DFT results

inward diffusion of H at the Ni-terminated δ-Ni₂Si(100) surface, axes b < a < c, the most weakly bound atom of an adsorbed layer of 9.6 H atoms/nm² (5 per cell), with the others left on the surface, from its most stable site on the surface to that up to 2.15 Å deep
functional: BEEF-vdW on rescaled rev-vdW-DF2 geometries
remark: not checked against measurements; metastable, as a structure with two adatoms bonded lies lower
overall activation barrier E_a (not ZPE-corrected): 1.18 eV

reaction dmap* → CH3N(CH3)CH2C(CH3)O* + H* on Al/Ni-terminated NiAl(110) precovered with 2.4 dmap per nm², 1.64 nm² cell, dmap: 1-dimethylamino-2-propoxide
functional: r2SCAN+rVV10//rev-vdW-DF2
remark: the same calculation in rev-vdW-DF2 missed its lab check on clean surfaces' barriers; the layer rearranges into a lower form than its reference; the layer has a lower arrangement that the search missed; the layer rearranges into a higher form than its reference, and a lower one may exist
reverse reaction barrier with respect to separately adsorbed products: 0.58 eV